DFT results

optB88-vdW run on PtAsBr [P3m1, No. 156] (remark: doubtful) finished: average DOS within approximately ±0.2 eV of the Fermi level = 0.107 states/eV per atom
PET-MAD-S 1.6 (machine-learned potential) run on (100) iridium ditelluride surface [C2/m, No. 12], 10.0 Å film finished: surface energy σ = 0.54 J m⁻²
DFT-LDA run on NiAl₂ [P3̄m1, No. 164], Ge at the Al position, 1 in 18 finished: substitution energy E_sub = 0.41 eV
DFT (PBE) run on Li2F [P-3m1], C substituting for F, 1 in 9 finished: lattice parameter a = 2.991 Å, lattice parameter c = 5.042 Å, avg. dopant–NN distance (6 neighbors) = 2.008 Å, change in average atomic volume = 7.049 %
RPBE run on ScAl₂InO₆ [R3, No. 146], neutral vacant Al site (site 1 of 2), 40-atom cell finished: net spin magnetization integrated over the cell = 2.999 μB, highest spin magnetic moment among all atomic sites = 0.439 μB
revPBE+D3(BJ) run on lonsdaleite (carbon), substitutional P impurity, 1 in 48 (remark: doubtful: it includes the strain energy of another functional's geometry) finished: substitution energy E_sub = 6.12 eV
DFT (PBE) run on (100) AlNO₄ surface [I4̄, No. 82], 9.2 Å film finished: surface energy σ = -0.72 J m⁻²
DFT (PBEsol) run on Pb₄SSe₃ [Pmmm, No. 47], neutral Se on the Pb site (site 3 of 3), 32-atom cell finished: avg. 1NN radial relaxation around the defect (+ outward, − inward) = -0.069 Å, maximum atomic displacement in the host lattice = 0.071 Å
DFT (PBEsol) run on (101̄0) ZrTiN₂ surface [R3̄m, No. 166], 3.6 Å film finished: average DOS within approximately ±0.2 eV of the Fermi level = 0.716 states/eV per atom
DFT (PBE) run on ThCr2Si2-type LaPd₂As₂, neutral vacant Pd site, 25-atom cell finished: avg. 1NN radial relaxation around the defect (+ outward, − inward) = -0.135 Å, maximum atomic displacement in the host lattice = 0.154 Å
WC run on TaC [F-43m], (110) surface, 5.1 Å film finished: computed energy band gap = 0.00 eV
r2SCAN meta-GGA run on lead(II) fluoride [P4₁2₁2, No. 92] finished: computed energy band gap = 4.72 eV; vs measured: PbF2 (cubic, Fm-3m): band gap 5.0 eV
rigid-ion Morse (force field) run on (001) SrMgO₂ surface [Pnma, No. 62], 5.7 Å film finished: surface energy σ = 1.08 J m⁻²
HSE06 hybrid DFT run on hafnium disulfide, Sb at the S position in a sheet, 7.14% Sb finished: electron work function = 5.69 eV
TPSS run on CuSn₅O₆ [P4mm, No. 99] finished: average DOS within approximately ±0.4 eV of the Fermi level = 0.138 states/eV per atom
DFT (PBEsol) run on CoCuAl₂ [P4/mmm, No. 123], Zn at the Al position, 1 in 16 (remark: doubtful: the cells may be in different spin or electronic states, so their differences needn't come from the stated change) finished: substitution energy E_sub = 0.68 eV
DFT (PBEsol) run on Ni, (0001) film, about 10 Å thick finished: net spin moment = 0.66 Bohr magnetons per atom
HSE06@PBE run on SnF2 [P41212], In substituting for Sn, 1 in 8 finished: computed largest energy gap near the Fermi level = 1.565 eV, computed HOMO-LUMO gap = 1.327 eV, net spin magnetization integrated over the cell = 1 μB, highest spin magnetic moment among all atomic sites = 0.290 μB
DFT (PBEsol) run on titanium monosilicide [Cmmm, No. 65] finished: lattice parameter a = 3.631 Å, b = 4.106 Å, lattice parameter c = 3.786 Å, density = 4.470 g/cc, avg. NN distance rNN = 2.623 Å, smallest interatomic separation = 2.623 Å; vs measured: TiSi (FeB type, Pnma): density 4.34 g/cm³
SevenNet-0 (machine-learned potential) run on (010) Hf₃C₂N surface [Immm, No. 71], 4.6 Å film finished: surface energy σ = 1.49 J m⁻²
DFT (PBEsol) run on ZrTa₂Si₉C₁₂ [P31m, No. 157] finished: cell volume per atom = 11.5 Å3/atom
DFT (PBE) run on (010) lanthanum orthoantimonate surface [Pbcn, No. 60], 19.4 Å film finished: computed energy band gap = 2.62 eV
vdW-DF run on SiGe₃H, nanosheet, with Cl for the outermost H finished: ionisation energy = 5.81 eV
PET-OMat-S (machine-learned potential) run on Al2PAs [R3m], Zn substituting for Al (next to 4 As), 1 in 16 finished: substitution energy E_sub = 1.02 eV
DFT (PBEsol) run on In₂PAs [R3m, No. 160] finished: lattice parameter a = 4.230 Å, lattice parameter c = 41.45 Å
DFT-LDA run on (010) ZnTiMoO₆ surface [Cm, No. 8], 3.7 Å film finished: conduction band minimum below the vacuum level = 4.79 eV
PBEsol+D3(BJ) run on gray arsenic [R3̄m, No. 166], nanosheet, 2 layers (remark: doubtful) finished: electron work function = 4.13 eV; vs measured: As (R-3m): work function 3.75 eV (polycrystal, not well substantiated, photoelectric)
r2SCAN meta-GGA run on Nb₂RuPt [P4/mmm, No. 123], neutral Nb on the Pt site, 32-atom cell finished: avg. 1NN radial relaxation around the defect (+ outward, − inward) = 0.073 Å, maximum atomic displacement in the host lattice = 0.288 Å
DFT (PBE) run on Mg₄Zn₂O₅Cl [P3m1, No. 156], far pair finished: lattice parameter a = 6.352 Å, lattice parameter c = 7.997 Å, closest separation of the Cl atom pair = 4.815 Å
PBE+U run on (100) zirconium titanate surface [C2/m, No. 12], 10.1 Å film finished: conduction band minimum below the vacuum level = 3.35 eV
RPBE run on (101̄0) tin dioxide surface [P3₁21, No. 152], 10.6 Å film finished: ionisation energy = 7.30 eV; vs measured: SnO2 (P42/mnm): ionisation energy 8.6 eV
DFT (PBE) run on (100) tantala surface [Pmmn, No. 59], 5.8 Å film finished: conduction band minimum below the vacuum level = 3.93 eV; vs measured: Ta2O5 (phase not stated): electron affinity 3.2 eV